bare TiO2 rutile (110) surface, O atom (in C5H7O2; bonded to C, and to Ti of the surface; one of 2 alike) of reacted acetylacetone (enol) (split into C5H7O2 (on Ti) and H (on O)), coverage 0.87 per nm² by r²SCAN ΔSCF on r²SCAN+rVV10 geometries (remark: not checked against measurements; other products may be lower) → shift in oxygen 1s binding energy from that of oxygen bonded to carbon in acetylacetone vapor 0.25 eV, initial-state part of the O 1s shift (relative to O bonded to C in gaseous Hacac) 1.98 eV, final-state (screening) contribution to the O 1s core-level binding-energy shift relative to O bonded to C in gaseous Hacac -1.73 eV
Ga dangling bond (backed by three As) after H addition, near the Al2O3/In0.5Ga0.5As(110) interface, 1.1 Å into the In0.5Ga0.5As from interface 1, the upper (110) face of In0.5Ga0.5As against Al2O3 by HSE06 (remark: one site in one model) → M_tot (spin) for charge state 0 0.00 μ_B
individual manganese atom adsorbed on the (0001) surface of titanium under an equibiaxial compressive strain of 1.5% by PBEsol (remark: the adatom is metastable, as it's lower once it enters or rearranges the surface; the program warned about an electronic state; functionals disagree on its spin) → nearest-neighbor Ti distance at the lowest-energy site 2.23 Å, height h at the preferred adsorption site, above the top atom of the clean surface 1.41 Å, absolute Hirshfeld spin moment of the adatom at its most stable site 0.18 μ_B
free-standing ZrO2 slab (parent phase: polar orthorhombic Pca21, orientation: (011), cation layers: 12), polar axis c, with 1 × (OH⁻ added on the positive face and H⁺ added on the negative face) per 38 Å² cell by LDA on r²SCAN+rVV10 geometries (remark: not checked against measurements; the bare film is only metastable) → ΔE per surface charge pair added by H2O uptake, vs. the bare slab (negative if favorable) -3.912 eV
InN (space group P63mc) with 1.39% Sn occupancy of the In sites (4.5×10²⁰ Sn atoms per cm³), periodic array of neutral dopants, at the undoped r2SCAN lattice, no spin-orbit coupling by r2SCAN (remark: not checked against measurements) → EF − E_CBM of the pure host at equal electron concentration with a homogeneous compensating background charge 1.255 eV
a-InZnO (In:Zn = 1:2), Zn atom (bonded to 4 O at 1.91 to 2.06 Å), defect-free, quenched sample 4 by r²SCAN with semicore states (remark: such values missed their lab check; a learned potential made the glass) → C_Q(⁶⁷Zn) 25.0 MHz
zincblende AlSb, Li_{i} by r²SCAN+rVV10 with HSE06 band edges (remark: a lower state may be missing) → max. stable charge state q 1 e, lowest charge state that is stable 0.00 e
alpha-GaN, Mn_{Ga}–Li_{i}, charge 0, spin 5/2, about Cs symmetry, nucleus: Li with 3 N at 1.94 to 1.99 Å, 1 Mn at 2.31 Å and 5 Ga at 2.33 to 2.45 Å, part of the defect, 2.31 Å from the atom with the most spin by HSE06 → isotropic HFCC of ⁷Li 2.47 MHz, lithium-7 axial hyperfine parameter (A∥ − a_iso)/2 2.38 MHz, nuclear quadrupole coupling constant of lithium-7 -0.14 MHz, spin density integrated over the atom's Voronoi cell 0.037 electrons, integrated s spin density inside the atomic PAW sphere 0.001 electrons, net p-electron spin within the atom's projector augmented-wave sphere 0.003 electrons
interstitially incorporated Co in amorphous Y2O3, charge 0, mean over cells by r²SCAN+rVV10 on r²SCAN geometries (remark: not checked against measurements; a learned potential made the glass) → migration energy barrier to a distance of 10 Å, referenced to the lowest site 2.46 eV
Mo3Al in Pm-3n, Si migration by the vacancy mechanism, starting from Si on Mo's site and a vacancy of Mo, whose lowest pair has Si moved to Al's site by optB86b-vdW on r²SCAN geometries (remark: not checked against measurements; the host rearranges differently round the pair and the lone vacancy) → vacancy–solute binding energy, positive for attraction 1.27 eV
a-SiOₓ with x = 1.5 and one extra Ag atom, Fermi level at mid-gap by DD-PBE0 on r²SCAN geometries (remark: not checked against measurements; the glass is a bond-switching model) → charge state with the lowest formation energy 1 e
elementary step SiH3Cl* → Cl* + SiH3* on an Si-terminated MnP-type RhSi(011) slab (lattice setting b < a < c) carrying 12.6 preadsorbed Si per nm², 1.58 nm² cell by harmonic transition-state theory on optB88-vdW//rev-vdW-DF2 (remark: the same calculation in rev-vdW-DF2 missed its lab check on clean surfaces' barriers; the surface itself rearranges; the search may have missed a lower arrangement of the layer) → log10 of the reverse reaction rate per site in s⁻¹ at unit coverages and 300 °C -0.7